Task: estimate the r2SCAN result for an O atom (bonded to 2 Ga and 2 Zn; 2.75 Å from the defect) at interstitial H (charge +1; as a hydroxyl; nearest metals Zn at 2.3 Å, Zn at 2.3 Å, Zn at 2.5 Å, In at 2.6 Å and Ga at 2.9 Å) in amorphous InGaZnO4 (remark: such values missed their lab check; a learned potential made the glass).
Answer: C_Q(¹⁷O) 2.74 MHz and η_Q 0.49